Computed values

Compound, Symmetry, Case, Theory, Result, experiment
rock-salt AgCl, Fm-3m, +0.8% uniaxial strain along [111], r2SCAN meta-GGA, a 5.547 Å; crystallographic density Dx 5.579 g cm⁻³; mean NN distance 2.773 Å; shortest Cl nearest-neighbour distance 2.773 Å; longest Cl–X distance (X = first-shell neighbor) 2.773 Å; average Poisson strain -0.357 %, "unstrained AgCl (Fm-3m): density 5.56 g/cm³ (single crystal, 293 K); unstrained AgCl (rock salt, Fm-3m): a = 5.556 Å"
LiNbO3-type zinc metagermanate, R3c, -1% uniaxial strain along [11-20], r2SCAN meta-GGA, a 5.017 Å; c 13.08 Å; crystallographic density Dx 6.542 g cm⁻³; mean NN distance 1.887 Å; shortest Ge nearest-neighbour distance 1.862 Å; longest Ge–X distance (X = first-shell neighbor) 1.958 Å, -
tetragonal CsKNa2S2, P4mm, -, HSE06 hybrid DFT, a 4.708 Å; c 7.713 Å; crystallographic density Dx 2.741 g cm⁻³; mean NN distance 3.030 Å, -
cubic Ti3GaB, Pm-3m, -, r2SCAN meta-GGA, a 4.233 Å; crystallographic density Dx 4.907 g cm⁻³; mean NN distance 2.292 Å, -